SiO₂(101) in the α-cristobalite phase functionalized with Si-H groups at 4.9 nm⁻², Mo(CO)6 adsorbed, 1.63 nm² surface unit cell
functional: transition-state theory on optB88-vdW//r2SCAN+rVV10
remark: not checked against measurements
common logarithm of k_des in s⁻¹ for the molecularly adsorbed species leaving intact at 150 °C: 11.6
common logarithm of k_des in s⁻¹ for the molecularly adsorbed species leaving intact at 250 °C: 12.5

Ru(0001) (clean surface), dicobalt hexacarbonyl tert-butylacetylene adsorbed on a full inhibitor layer of (dimethylamino)trimethylsilane (bound by SiMe3(NMe2) → SiC5H14N* + ½ H2; 1.9 per nm²), 1.57 nm² surface unit cell
functional: transition-state theory on optB88-vdW//r2SCAN+rVV10
remark: not checked against measurements; it binds more strongly between the inhibitors; with estimated vibrations
common logarithm of k_des in s⁻¹ for the molecularly adsorbed species leaving intact at 150 °C: 10.5
common logarithm of k_des in s⁻¹ for the molecularly adsorbed species leaving intact at 250 °C: 12.1

a-HfO₂ with an OH site density of 6.7 sites/nm², (cyclopentadienyl)tris(dimethylamido)hafnium adsorbed on a full inhibitor layer of octylphosphonic acid (bound by OctPO3H2 + OH* → PC8H17O3* + H* + H2O; 5.0 per nm²), 1.19 nm² surface unit cell
functional: transition-state theory on ωB97M-V//r2SCAN+rVV10
remark: not checked against measurements; one patch of a glass that a learned potential made; the reference layer relaxed to a lower form; with estimated vibrations
common logarithm of k_des in s⁻¹ for the molecularly adsorbed species leaving intact at 150 °C: 11.7

wurtzite CoO(0001) with 5.7 bridging OH per nm² (a model of native cobalt oxide), H2 adsorbed on a full inhibitor layer of 3-hexyne (bound by hexyne + H* → C6H11*; 2.8 per nm²), 1.40 nm² surface unit cell
functional: transition-state theory on HSE06-D3(BJ)//r2SCAN+rVV10
remark: r2SCAN+rVV10 missed its lab check on layers' densities and losses
common logarithm of k_des in s⁻¹ for the molecularly adsorbed species leaving intact at 150 °C: 11.4
common logarithm of k_des in s⁻¹ for the molecularly adsorbed species leaving intact at 250 °C: 11.4
common logarithm of k_des in s⁻¹ for the molecularly adsorbed species leaving intact at 350 °C: 11.3
common logarithm of k_des in s⁻¹ for the molecularly adsorbed species leaving intact at 450 °C: 11.3